Computed values

Compound	Space group	System	Functional	Remark	Result	experiment
MgGeN2	I-42d	C on N's site	r²SCAN with HSE06 band edges	-	transition level above valence band (+3/+1) 0.45 eV	-
cadmium zinc oxide CdZn$_{4}$O$_{5}$	I$\bar{4}$m2, tetragonal	chlorine substitutional on oxygen, 4f (0, 0.5, 0.06), growth limit minimizing the defect's ΔH$_{f}$	r²SCAN with HSE06 band edges	further charges may be stable	formation energy with Fermi level at valence band top (charge +1) -1.20 eV; formation energy with Fermi level at valence band top (charge 0) 0.67 eV	-
wittichenite BiCu$_{3}$S$_{3}$	-	geometry: r2SCAN	G₀W₀@PBE	-	calculated band gap 1.6 eV	band gap 1.2 eV (indirect, approximate, optical absorption)
IrSbSe$_{4}$	C2/m, monoclinic	-	r²SCAN+rVV10	-	field gradient Vzz (Ir) 6.51 ×10²¹ V/m²; field gradient's asymmetry (Ir) 0.55; quadrupole coupling size (Ir) 128 MHz; highest NQR line (Ir) 67.4 MHz	-
HfVSe4	C2/m	-	r²SCAN + SOC	-	orbital moments (spins along [1 0 −0.79], Hf) -0.006 μB; orbital moments (spins along [1 0 −0.79], V) -0.028 μB	-
intermetallic Nb$_{2}$Mn$_{3}$Ru	C2, monoclinic	-	r2SCAN	-	magnetic moment 0.0 μB per atom	-
AlSe (aluminum monoselenide)	P6$_{3}$/mmc, hexagonal	positive charge carriers (holes)	r²SCAN + SOC	-	highest power factor over relaxation time (600 K) 21 ×10¹⁰ W/(m K² s); highest power factor over relaxation time (900 K) 33 ×10¹⁰ W/(m K² s)	-
SrPtGe2	Cmcm	-	r2SCAN	-	field gradient Vzz (Pt) -8.52 ×10²¹ V/m²; field gradient's asymmetry (Pt) 0.82	-
Au6Sn12Ge	R-3	-	r2SCAN	-	field gradient Vzz (Au) -2.21 ×10²¹ V/m²; field gradient's asymmetry (Au) 0.64; quadrupole coupling size (Au) 29.2 MHz; highest NQR line (Au) 15.6 MHz; field gradient Vzz (Ge) 0.44 ×10²¹ V/m²	-
lanthanum yttrium antimonide LaYSb	P4/nmm, tetragonal	121Sb Mössbauer spectrum	r²SCAN+rVV10	-	quadrupole coupling (Sb) -0.98 mm/s; field gradient Vzz (Sb) 2.23 ×10²¹ V/m²	-
Rb2TiF6	P63mc	-	r2SCAN	-	rms displacement along one axis at 298 K (Rb) 0.145 Å; rms displacement along one axis at 298 K (Ti) 0.120 Å; rms displacement along one axis at 298 K (F) 0.163 Å	-
GeIr2Se5	P2/m	-	HSE06 + SOC	-	undoped conductivity over relaxation time (best conducting, 600 K) 5e-05 ×10¹⁸ per Ω m s; undoped conductivity over relaxation time (second, 600 K) 2.4e-05 ×10¹⁸ per Ω m s; undoped conductivity over relaxation time (third, 600 K) 9.3e-06 ×10¹⁸ per Ω m s	-
Bi$_{4}$GeTe$_{6}$S	P$\bar{3}$m1, trigonal	electrons in the conduction band	HSE06 + SOC	-	highest power factor over relaxation time (300 K) 2.7 ×10¹⁰ W/(m K² s); highest power factor over relaxation time (600 K) 5.9 ×10¹⁰ W/(m K² s); highest power factor over relaxation time (900 K) 13 ×10¹⁰ W/(m K² s)	-
PtAu(SO4)2	C2/m	197Au Mössbauer spectrum	r2SCAN	-	quadrupole splitting (Au) -2.56 mm/s; field gradient Vzz (Au) -23.9 ×10²¹ V/m²; field gradient's asymmetry (Au) 0.19	-
intermetallic Ca$_{2}$La$_{2}$Ir	P4/mmm, tetragonal	-	r2SCAN	-	quadrupole coupling size (Ir) 723 MHz; highest NQR line (Ir) 361 MHz	-
alpha-germanium selenide	-	nitrogen substitutional on selenium, in the growth regime where the defect forms most readily	r²SCAN+rVV10 with HSE06 band edges	-	formation energy with Fermi level at valence band top (charge -1) 2.61 eV	-
lanthanum cobalt bromide La$_{4}$CoBr$_{5}$	C2/m, monoclinic	-	r²SCAN+rVV10	-	nearest neighbours (La–Co) 2.40 Å; nearest neighbours (La–Br) 2.98 Å	-
CsAuSnS3	C2/m	197Au Mössbauer spectrum	r²SCAN+rVV10	-	quadrupole splitting (Au) -6.21 mm/s; field gradient Vzz (Au) -58.5 ×10²¹ V/m²; field gradient's asymmetry (Au) 0.07	-
RbFeOsO6	P312	-	r²SCAN+U	-	field gradient Vzz (Os) -10.4 ×10²¹ V/m²; field gradient's asymmetry (Os) 0.00; quadrupole coupling size (Os) 217 MHz; highest NQR line (Os) 109 MHz	-
SnGeTe$_{2}$	Pnma, orthorhombic	-	r²SCAN + SOC	The undoped crystal's own electrons and holes change the coefficient by 10 μV/K or more up to 10¹⁸ per cm³ at 300 K, up to 10¹⁹ at 600 K and up to 10²⁰ at 900 K, and the second set's often at heavier doping and lower temperature too. Those values, of which some even have their sign reversed, hang on the gap, and on giving electrons and holes the same relaxation time. r2SCAN usually makes a gap too narrow. HSE06 gives these bands a gap of 0.47 eV	undoped conductivity over relaxation time (a, 300 K) 0.016 ×10¹⁸ per Ω m s; undoped conductivity over relaxation time (a, 600 K) 0.38 ×10¹⁸ per Ω m s; undoped conductivity over relaxation time (a, 900 K) 1.3 ×10¹⁸ per Ω m s	-
film of Pmc2$_{1}$ AlInN$_{2}$(010) [wurtzite (10-10)] on P3$_{2}$21 silica(10$\bar{1}$0)	-	-	r²SCAN+rVV10	-	work of separation 2.41 J/m²; interface dipole -0.56 eV	-
intermetallic HfTaIr	Pmmn, orthorhombic	-	r2SCAN	-	field gradient Vzz (Ir) 28.7 ×10²¹ V/m²; field gradient's asymmetry (Ir) 0.35; quadrupole coupling size (Ir) 567 MHz; highest NQR line (Ir) 289 MHz	-
BaFe2Al3	Cmcm	-	r²SCAN + SOC	-	magnetic anisotropy constant 0.19 MJ/m³; magnetic anisotropy energy 0.070 meV per magnetic atom	-
lanthanum yttrium cobalt boride LaYCo$_{8}$B$_{2}$	P6/mmm, hexagonal	-	r2SCAN	-	states at the Fermi level per eV per atom of its element (La 5d) 0.29; states at the Fermi level per eV per atom of its element (La 4f) 0.058; states at the Fermi level per eV per atom of its element (Y 4d) 0.17; states at the Fermi level per eV per atom of its element (Co 3d) 0.57; states at the Fermi level per eV per atom of its element (B 2p) 0.18	-
NaCl-type neptunium nitride	-	-	r2SCAN	-	volume 16 Å³ per atom	-
intermetallic NiPd$_{2}$	Pnma, orthorhombic	-	r2SCAN	-	states at the Fermi level per eV per atom of its element (Ni 3d) 0.84; states at the Fermi level per eV per atom of its element (Pd 4d) 0.49	-
lanthanum copper oxide LaCu$_{7}$O$_{12}$	Im$\bar{3}$, cubic	T = 300 K	r2SCAN	-	frequency below which heat is carried in 100 nm grains (50%) 106 cm-1; frequency below which heat is carried in 100 nm grains (90%) 248 cm-1	-
TeSe5	C2	-	HSE06 + SOC	-	undoped carriers of each sign (600 K) 2e+14 per cm³	-
zincblende GeSi	-	gadolinium substitutional on silicon	r²SCAN with HSE06 band edges	4f levels left out	transition level above valence band (+1/0) 0.31 eV; transition level below conduction band (+1/0) 0.79 eV; transition level above valence band (0/-1) 0.49 eV; transition level below conduction band (0/-1) 0.61 eV	-
Be$_{4}$Te$_{3}$Se	P$\bar{4}$m2, tetragonal	native tellurium interstitial, in the growth regime where the defect forms most readily	r²SCAN with HSE06 band edges	-	formation energy with Fermi level at valence band top (charge 0) 2.97 eV; formation energy with Fermi level at valence band top (charge -2) 7.24 eV	-
lacunar spinel AlV$_{4}$S$_{8}$	F$\bar{4}$3m, cubic	-	r²SCAN0	-	formation energy -1.5 eV per atom	-
SrLa$_{4}$ON$_{4}$	I4/m, tetragonal	positive charge carriers (holes)	HSE06 + SOC	-	highest power factor over relaxation time (300 K) 24 ×10¹⁰ W/(m K² s); highest power factor over relaxation time (600 K) 48 ×10¹⁰ W/(m K² s); highest power factor over relaxation time (900 K) 78 ×10¹⁰ W/(m K² s)	-